First-principles data

| formula | case | method | remark | core-level Ir 4f7/2 binding energy (from the Fermi level, calibrated to one measured line) [eV] | core-level Ir 4f7/2 binding-energy shift (relative to the substrate's own line) [eV] |
|---|---|---|---|---|---|
| p(2×2)-O/Ir(111) (0.25 ML, fcc hollow) | surface Ir atom (bonded to 9 Ir, and to N of the adsorbate; 1.1 Å below the adsorbate-free surface's top heavy atom) beside reacted N2O (split into N2 (on Ir) and O (on Ir)), coverage 0.98 × 10¹⁴ cm⁻² | PBEsol ΔSCF on r2SCAN+rVV10 geometries | other products may be lower | 60.73 | -0.08 |